Computed values

crystal, space group, system, functional, remark, mean atomic volume [Å3/atom]
trigonal Re2Mo2S7Se, P3m1, at a pressure of 0.5 GPa, rVV10, -, 19
orthorhombic ZnMnF4, Pnc2, -, DFT (r2SCAN), not the ground state, 12